Formula & Space group & Case & Functional & Remark & Result \\
\hline
AgCuZn2 & I4/mmm, tetragonal & - & r2SCAN-L & - & density of states within about 0.2 eV of the Fermi energy 0.258 states/eV per atom; average Fermi velocity 13.44 10⁵ m/s \\
SrTiPt2Ga & I-4m2, tetragonal & - & LAK & - & density of states within about 0.2 eV of the Fermi energy 0.904 states/eV per atom \\
CaLaAgCu & F-43m, cubic & - & r2SCAN & - & density of states within about 0.2 eV of the Fermi energy 0.725 states/eV per atom; average Fermi velocity 4.461 10⁵ m/s; directionally averaged bare plasma frequency 4.399 eV; directionally averaged resistivity–mean free path product 12.92 10⁻¹⁶ Ω m² \\
MoCu2 & I4/mmm, tetragonal & - & optB88-vdW & - & density of states within about 0.2 eV of the Fermi energy 0.642 states/eV per atom; average Fermi velocity 5.247 10⁵ m/s \\
HfNbO4 & I-4m2, tetragonal & under 16 GPa & AM05 & - & density of states within about 0.2 eV of the Fermi energy 0.537 states/eV per atom \\
BaMg3La2 & P4/mmm, tetragonal & - & r2SCAN & - & density of states within about 0.2 eV of the Fermi energy 0.916 states/eV per atom \\
TaMoCoPt & Pmmm, orthorhombic & - & PBEsol & - & density of states within about 0.2 eV of the Fermi energy 0.616 states/eV per atom; average Fermi velocity 4.888 10⁵ m/s; G_VRH 136.0 GPa; polycrystalline Young's modulus (Hill) 350.1 GPa; isotropic Poisson ratio (VRH) 0.287; polycrystalline longitudinal sound velocity 5.430 km/s \\
Rb2HgF6 & Fm-3m, cubic & - & MS-PBEl & doubtful: a missing or small moment may come from starting with too little spin, or none & density of states within about 0.2 eV of the Fermi energy 1.100 states/eV per atom \\
LiAuTe2 & P3m1, trigonal & - & LDA & - & density of states within about 0.2 eV of the Fermi energy 0.499 states/eV per atom; average Fermi velocity 6.050 10⁵ m/s \\
InAu2Bi & Pm, monoclinic & - & MS1 & - & density of states within about 0.2 eV of the Fermi energy 0.379 states/eV per atom; average Fermi velocity 9.770 10⁵ m/s \\
AuCuSb & F-43m & - & rSCAN & - & density of states within about 0.2 eV of the Fermi energy 0.334 states/eV per atom; average Fermi velocity 9.635 10⁵ m/s \\
Nb5Mo & Cmmm, orthorhombic & - & PBEsol & - & density of states within about 0.2 eV of the Fermi energy 1.238 states/eV per atom \\
A15 V3Sn & Pm-3n & -0.5% uniaxial strain along [110] & r2SCAN & - & density of states within about 0.2 eV of the Fermi energy 1.422 states/eV per atom; strain energy 0.112 meV per atom; uniaxial stress (tension positive) -0.280 GPa \\
Al4Si & I4/m & - & SCAN+rVV10 & - & density of states within about 0.2 eV of the Fermi energy 0.378 states/eV per atom \\
NbAgAu & P6_3/mmc, hexagonal & - & PBEsol & - & density of states within about 0.2 eV of the Fermi energy 0.329 states/eV per atom; G_VRH 73.35 GPa; polycrystalline Young's modulus (Hill) 194.2 GPa; single-crystal elastic constant C11 308.8 GPa; single-crystal elastic constant C12 142.2 GPa; single-crystal elastic constant C13 88.40 GPa \\
Pd2AuIn & P4/mmm, tetragonal & - & HISS & - & density of states within about 0.2 eV of the Fermi energy 0.140 states/eV per atom; G_VRH 55.84 GPa; polycrystalline Young's modulus (Hill) 148.9 GPa; single-crystal elastic constant C11 202.6 GPa; single-crystal elastic constant C12 113.0 GPa; single-crystal elastic constant C13 127.7 GPa \\
NbSi3C4 & R3m, rhombohedral & - & LDA & - & density of states within about 0.2 eV of the Fermi energy 0.400 states/eV per atom \\
Pd3In2S2 & R-3m, rhombohedral & - & MS-B86bl & - & density of states within about 0.2 eV of the Fermi energy 0.409 states/eV per atom \\
delafossite PdCoO2 & - & +0.75% uniaxial strain parallel to [1-100] & r2SCAN & - & density of states within about 0.2 eV of the Fermi energy 0.123 states/eV per atom; strain energy 0.458 meV per atom; uniaxial stress (tension positive) 1.988 GPa \\
WRh2 & Immm & - & WC & - & density of states within about 0.2 eV of the Fermi energy 0.977 states/eV per atom; average Fermi velocity 3.976 10⁵ m/s \\
CoAuCu & P3m1, trigonal & +1% isotropic strain within the (11-20) plane & PBEsol & - & density of states within about 0.2 eV of the Fermi energy 0.965 states/eV per atom; average Fermi velocity 3.373 10⁵ m/s; electron spin polarization in an energy window around EF -67.82 %; maximum atom-resolved spin moment 1.734 μ_B; strain energy 2.195 meV per atom; mean in-plane stress σ∥ (positive = tensile) 2.486 GPa \\
YAgZnAl2 & I4mm, tetragonal & in the unit cell of YCuZnAl2 & PBEsol & - & density of states within about 0.2 eV of the Fermi energy 0.395 states/eV per atom \\
TiVCr4 & F-43m, cubic & - & MS-PBEl & - & density of states within about 0.2 eV of the Fermi energy 0.649 states/eV per atom \\
orthorhombic CrB & - & +1.5% shear, axes [001] and [010] & r2SCAN-L & - & density of states within about 0.2 eV of the Fermi energy 0.670 states/eV per atom; average Fermi velocity 3.297 10⁵ m/s; strain energy 1.274 meV per atom; shear stress 3.323 GPa \\
BaCd2AgGe & I4mm & - & HSE06 & - & density of states within about 0.2 eV of the Fermi energy 0.319 states/eV per atom \\
Ti3Cu2 & I4/mmm, tetragonal & in the unit cell of Zr3Cu2 & rVV10 & - & density of states within about 0.2 eV of the Fermi energy 1.420 states/eV per atom \\
Pd2AuAgSn & P3m1 & on the lattice of Pd2AuInSn & optB88-vdW & - & density of states within about 0.2 eV of the Fermi energy 0.439 states/eV per atom \\
SrMnRuP2 & I-4m2, tetragonal & - & PBEsol & not the ground state & density of states within about 0.2 eV of the Fermi energy 0.763 states/eV per atom; electron spin polarization in an energy window around EF -49.79 %; maximum atom-resolved spin moment 1.077 μ_B \\
InGa2 & Fd-3m & - & LDA (VWN) & - & density of states within about 0.2 eV of the Fermi energy 0.438 states/eV per atom \\
Ca2AgMg & Amm2, orthorhombic & - & LDA+U & - & density of states within about 0.2 eV of the Fermi energy 0.730 states/eV per atom; average Fermi velocity 4.769 10⁵ m/s \\
IrSnTe4 & C2/m & +3% uniaxial strain along [001] & r2SCAN & - & density of states within about 0.2 eV of the Fermi energy 0.434 states/eV per atom; strain energy 6.977 meV per atom; uniaxial stress (tension positive) 2.625 GPa \\
Tl2VF6 & Fm-3m, cubic & - & r2SCAN & doubtful: the cells may be in different spin or electronic states, so their differences needn't come from the stated change & density of states within about 0.2 eV of the Fermi energy 0.877 states/eV per atom; maximum atom-resolved spin moment 0.884 μ_B \\